Computed values

crystal & space group & system & functional & site-averaged isomer shift δ_IS (rel. to InSb) [mm/s] \\
\hline
monoclinic strontium lanthanum antimonide SrLa₅Sb₆ & No. 12 & 121Sb Mössbauer spectroscopy & r2SCAN+rVV10 & 0.87 \\
monoclinic La₄Sb₃S & No. 13 & 121Sb Mössbauer spectroscopy & r2SCAN+rVV10 & 1.08 \\
trigonal magnesium manganese antimonide Mg₅MnSb₄ & No. 156 & 121Sb Mössbauer spectroscopy & r2SCAN+rVV10 & 1.31 \\
tetragonal lanthanum nickel platinum antimonide La₂Ni₃PtSb₄ & No. 115 & 121Sb Mössbauer spectroscopy & r2SCAN & 1.18 \\
orthorhombic radium strontium magnesium antimonide RaSrMgSb₂ & No. 36 & 121Sb Mössbauer spectroscopy & r2SCAN+rVV10 & 1.28 \\
monoclinic GdSb₃O₉ & No. 11 & 121Sb Mössbauer spectroscopy & r2SCAN & 8.37 \\
hexagonal lanthanum gold antimonide La₃Au₂Sb₃ & No. 194 & 121Sb Mössbauer spectroscopy & r2SCAN+rVV10 & 1.16 \\
HfZrIr2Sb2 & Pm & 121Sb Mössbauer spectrum & r2SCAN & 2.71 \\
triclinic SrCaLaSbO₆ & No. 2 & 121Sb Mössbauer spectroscopy & r2SCAN & 8.05 \\
Cs2Rb2Sb2O5 & Cm & 121Sb Mössbauer spectrum & r2SCAN+rVV10 & 0.55 \\
tetragonal lanthanum copper antimonide LaCu₄Sb₃ & No. 123 & 121Sb Mössbauer spectroscopy & r2SCAN & 1.41 \\
monoclinic Ti₂Nb₄C₃Sb₃ & No. 15 & 121Sb Mössbauer spectroscopy & r2SCAN & 0.48 \\
RuAgSb6 & C2/m & 121Sb Mössbauer spectrum & r2SCAN+rVV10 & -1.08 \\
Sc6BiSb3As2 & C2/m & 121Sb Mössbauer spectrum & r2SCAN & 1.22 \\
orthorhombic barium indium antimonide Ba₅In₂Sb₆ & No. 55 & 121Sb Mössbauer spectroscopy & r2SCAN+rVV10 & 0.38 \\
MnSb4 & C2/m & 121Sb Mössbauer spectrum & r2SCAN+rVV10 & -1.61 \\